crystal	functional	remark	E(substitutional C) − E(most stable C state there) [eV]	interstitial C energy relative to the most stable C site there [eV]
diffusion of C along the fcc Rh Σ5 (210)[001] symmetric tilt GB	PBEsol	the same calculation in r2SCAN missed its lab check	1.40	0.00